Simulation summary

RPBE on rescaled r2SCAN geometries gives a freestanding (100) thin film (t = 1.32 nm) of tantalum(III) nitride (TaN) (Fm-3m) (6-monolayer film, J ∥ [011], 300 K) (remark: not checked against measurements) a ballistic electrical conductance per unit transverse length of 20.9 G₀/nm, a ballistic conductance normalised to cross-sectional area of 1.22 ×10¹⁵ S/m², a bulk-normalized ballistic conductance per area of 0.754 and a σ/σ_bulk (same constant τ) of 0.606.
r2SCAN+rVV10 gives a Ge dangling bond back-bonded to three Ge atoms near the Al2O3/Ge(001) interface (0.7 Å into the Ge from interface 1, the upper (001) face of Ge against Al2O3, total charge 0, reaction: Ge-H + H2O → Ge-OH + H2) (remark: one path at one site in one model; an end point may not be fully relaxed; the climb out of an intermediate well exceeds this barrier; more than one step, with one saddle converged; not checked against measurements) a reverse barrier of 0.97 eV.
r2SCAN on r2SCAN+rVV10 geometries predicts that the reaction Si-CH3 + HBr → Si-Br + CH4 of one molecule with one Si-CH3 bond in amorphous porous organosilicate (SiCOH) with a 2:3 molar ratio of methyl groups to silicon (Si27C18O45H54 structural model) (single typical site: bond length 1.84 Å, Si under attack with 3 O and 1 C neighbors, departing C with 3 H and 1 Si neighbors and angles to the bond of 110°, 111° and 112°) (remark: not checked against measurements; the glass is a bond-switching model) has an energy of the pre-reaction complex relative to the gas-phase molecule and the bare glass of -0.21 eV.
RPBE-D3//r2SCAN+rVV10 predicts that ClF3 on a β-Si3N4(0001) substrate with OH and NH areal densities of 6.0 and 6.0 nm⁻², respectively (0.67 intact molecules per nm²) (remark: not checked against measurements; the surface is metastable, as it has a lower form; at best metastable, as a reacted form is lower in r2SCAN+rVV10) has an adsorption energy (negative if bound) of -0.46 eV.
HSE06 ΔSCF on r2SCAN geometries gives the Ta-vacancy pair (Ta_Mo–V_S) in 2H-moly disulfide (2H polytype, at the measured lattice, charge -1, atom: Ta with 5 S at 2.41 to 2.43 Å and 2 Mo at 3.08 Å, part of the defect) (remark: such values missed their lab check, which had only other elements; the frozen core may make Ta's shifts 10 to 20% too large) a Ta 4f core-level binding energy shift relative to substitutional Ta on the Mo site in charge state -1 of 0.08 eV.
r2SCAN+rVV10 gives the reaction AgI* → Ag vacancy + AgI(g) at a top Ag atom (originally bonded to 4 Cl) on AgCl(100) surface (periodic surface cell, 1.81 nm² in area) (remark: not checked against measurements; the whole slab distorted, so it may not be the real surface) an energy to desorb the etch product of 3.14 eV.
r2SCAN+rVV10//rev-vdW-DF2 predicts that the Al(CH3)2 + RuF5 → Al(CH3)2F + RuF4 reaction with all species adsorbed on Al/Ru-terminated RuAl(110) (remark: this method puts whole depositions too far uphill; the energy of spin polarization is rev-vdW-DF2's; the slab's lower magnetic state isn't used) has an energy change of the surface reaction, each species adsorbed on its own of -1.54 eV.
RPBE//r2SCAN+rVV10 predicts that the removal of one surface atom as CO(g) on bare 2×1-reconstructed diamond(100), dimers symmetric, following oxygen adsorption to 7.9 × 10¹⁴ cm⁻² (periodic surface cell, 1.01 nm² in area) (remark: not checked against measurements; a rebuilt layer, which a real surface needn't reach; an upper bound; r2SCAN+rVV10's magnetism here may be an artefact) has a ΔE_rem (minimum over sites found, any ligands supplied by the surface) of 1.85 eV.
r2SCAN+rVV10 gives the reaction Cl* + H* → HCl (ligand's removal by adsorbed hydrogen; following HCl → Cl* + H*) on pristine Pt(111) surface (slab model with a 1.07 nm² lateral cell) (remark: its electronic state is in doubt) a R(H-Cl) in the transition-state geometry, new bond of 1.34 Å, a TS bond length r(H–Pt), shortest of 3 bonds broken in the reaction of 3.20 Å, a TS bond length r(H–Pt), longest of 3 bonds broken in the reaction of 5.51 Å, a TS bond length r(Cl–Pt), shortest of 3 bonds broken in the reaction of 2.70 Å, a TS bond length r(Cl–Pt), longest of 3 bonds broken in the reaction of 3.72 Å and a lower bound on the imaginary frequency of the transition state of 64 cm-1.
RPBE predicts that bulk diffusion of Mo in Cu (remark: the same calculation in r2SCAN missed its lab check) has an energy penalty for substitutional occupancy by Mo relative to its most stable state there of 0.00 eV and an energy of the Mo_Cu–v_Cu pair above the most favourable Mo configuration there of 0.97 eV.
r2SCAN with half a core hole predicts that an O atom (neighbours Zn at 2.04 Å (which has 4 O), Zn at 2.06 Å (4 O), Zn at 2.07 Å (4 O), In at 2.36 Å (6 O), In at 2.52 Å (6 O)) in In-Zn-O in the amorphous phase (In:Zn at. ratio 1:5) (defect-free, melt-quenched sample 5, broadened by 1 eV, energy scale aligned to the experimental peak of ZnO) (remark: such values missed their lab check; a learned potential made the glass) has a photon energy at which the O K-edge absorption cross section first reaches 0.25 Mb of 531.48 eV, an O K-edge XAS intensity-weighted average energy (IWAE, 528–548 eV) of 538.20 eV, a X-ray absorption peak energy E_p (O K edge, 1st of 2 peaks) of 533.3 eV and an E_peak (O K-edge XAS, 2nd of 2 peaks) of 537.8 eV.
r2SCAN+rVV10//rev-vdW-DF2 predicts that SiBr3Cl(ads) on the mixed Sc–Si termination of ScSi(010) (unit cell edges c < a < b) (remark: the same calculation in rev-vdW-DF2 missed its lab check on binding energies) has a harmonic free energy of adsorption at 10 Pa and 200 °C of -1.90 eV, a harmonic free energy of adsorption at 10 Pa and 300 °C of -1.65 eV and a harmonic free energy of adsorption at 10 Pa and 400 °C of -1.41 eV.
r2SCAN predicts that Ni migration by the interstitial mechanism in Mo3Si (Pm-3n) has a Bader charge of Ni in the lowest-energy configuration of -0.85 e, a magnetic moment of Ni in the lowest-energy state of 0 μ_B, a ground-state relaxation volume of 16.6 Å3, a shortest Ni-Mo distance in the lowest-energy state of 2.19 Å and a shortest Ni-Si distance in the lowest-energy state of 2.25 Å.
HSE06 on r2SCAN geometries predicts that a Ga atom (bonded to 4 O; 3.77 Å from the defect) at an O vacancy (charge 0; the missing O was bonded to 1 In and 2 Ga; nearest metals In at 1.3 Å, Ga at 1.6 Å, In at 3.5 Å, Ga at 3.5 Å and Ga at 3.5 Å) in In-Ga-O in the amorphous phase (In:Ga at. ratio 1:1) (remark: such values missed their lab check; a learned potential made the glass; includes a lasting rearrangement of the glass) has a ⁷¹Ga NMR quadrupolar coupling parameter C_Q of 9.8 MHz.
HSE06 on r2SCAN+rVV10 geometries predicts that orthorhombic antipolar Hf0.5Zr0.5O2 (space group No. 61, Pbca) containing barium on 3.12% of its cation sites and charge-balancing oxygen vacancies on 1.56% of its O sites (lattice-matched to the polar phase's (001) plane under -2% biaxial strain, own minimum-energy orientation, cation disorder from a single Zr16Hf15BaO63 SQS) (remark: not checked against measurements) has a highest occupied state relative to that of the polar Pca2_1 film (anion alignment) of -0.18 eV and a conduction band edge relative to that of the polar Pca21 film, with levels aligned at the anions of -0.13 eV.
optB86b-vdW on r2SCAN geometries predicts that Pt on C's site in W2C (P-31m) (the lowest of the inequivalent sites) (remark: not checked against measurements) has a dissolution energy of Pt with bulk Pt and diamond as reference states of 4.69 eV.
r2SCAN+rVV10 gives the (0001) surface of hexagonal La2O3, initially bare, after adsorbing 11.6 HBr per square nanometre (periodic surface cell, 1.20 nm² in area) (remark: a rebuilt layer, which a real surface needn't reach; from a provisional projection) a mean ICOHP per H-O bond, added H with 1 O neighbors of -9.28 eV and a mean hydrogen–oxygen bond order (ICOBI) for added hydrogen bound to 1 O of 0.78.
HSE06 predicts that Zn on Hf's site near the interface of amorphous HfO2 on amorphous InGa3Zn2O8 (0.1 Å into the amorphous InGa3Zn2O8 from interface 1, at a site bonded to 6 O) (remark: one site in one model; a metastable level; includes a wider rearrangement of the stack; not converged with the cell's size; its depth differs with its charge; this method missed its lab check; includes rebonding) has an E − E_V of amorphous InGa3Zn2O8 for the vertical -1 → -2 transition of 3.06 eV, a Franck-Condon relaxation energy in charge state -2 after the vertical transition from -1 of 1.49 eV, an E − E_V of amorphous InGa3Zn2O8 for the vertical -2 → -1 transition of 0.54 eV, a Franck-Condon relaxation energy in charge state -1 after the vertical transition from -2 of 1.03 eV and a ΔQ between the relaxed geometries of charge states -1 and -2 of 19.8 amu^½ Å.
r2SCAN+rVV10 predicts that Bi_2 on Ru(0001) with 1 ML of H in fcc hollows (most stable three-dimensional or standing geometry) has a d_min(Bi-Bi) in the cluster of 2.85 Å, a shortest adsorbate–Ru(surface) distance of 2.73 Å, a net Bader charge of the cluster of 0.33 e, a total Hirshfeld spin moment of the cluster of 1.5 μ_B and a cluster–support adhesion energy, E_adh (gas-phase cluster fixed in the adsorbed geometry as reference, positive for binding) of 1.26 eV.
r2SCAN+rVV10 predicts that tetragonal (P42/nmc) HfO2 co-doped with 6.25 at.% Al and 3.12 at.% W (cation basis) (unstressed, disorder represented by a single Hf29Al2WO64 quasirandom cell) (remark: the tetragonal cell is distorted, and is tetragonal only on average) has an effective coordination number of Al of 4.0, an average bond length of Al of 1.796 Å, an effective coordination number of Hf of 6.4, an average bond length of Hf of 2.121 Å, an effective coordination number of W of 5.5 and an average bond length of W of 1.926 Å.
optB86b-vdW predicts that a bilayer of H-MoSeTe (Te-Mo-Se from the bottom) on H-MoSeTe (Se-Mo-Te from the bottom) in AbA BaB stacking (bottom-up stacking notation, uppercase anions) (remark: not checked against measurements; sensitive to the choice of valence shells) has a vertical separation between the closest atomic planes of neighboring layers of 3.461 Å.
ωB97X-D3(BJ) predicts that the transition state of the gas-phase protolysis GeCl4 + HBr → GeBrCl3 + HCl (singlet path) has an imag. freq. (abs. value) of 488 cm-1 and a net Hirshfeld charge on the first reactant moiety of 0.02 e.
r2SCAN gives an O atom (bonded to 1 Ga and 2 Zn; 3.11 Å from the defect) at an O vacancy (charge +2; the missing O was bonded to 3 Ga; nearest metals Ga at 1.9 Å, Ga at 2.1 Å, Ga at 2.4 Å, Ga at 3.3 Å and Ga at 3.3 Å) in a-In–Ga–Zn–O with cation ratio In:Ga:Zn = 1:3:2 (remark: such values missed their lab check; a learned potential made the glass; includes a lasting rearrangement of the glass) a ¹⁷O quadrupolar coupling constant C_Q of 4.36 MHz and a quadrupolar asymmetry parameter η_Q of 0.42.
HSE06 on r2SCAN geometries predicts that an O atom (bonded to 4 In; 3.02 Å from the defect) at interstitial H (charge -1; as a hydroxyl; nearest metals In at 2.6 Å, In at 2.6 Å, In at 2.7 Å, In at 2.8 Å and In at 3.1 Å) in a-In–Ga–Zn–O with cation ratio In:Ga:Zn = 10:1:1 (remark: such values missed their lab check; a learned potential made the glass; it may ionize in a larger cell; metals trap two of the electrons, and in HSE06 such forms are almost never as stable as charge +1; the sign means little, as η is near 1) has a ¹⁷O quadrupolar coupling constant C_Q of 1.90 MHz.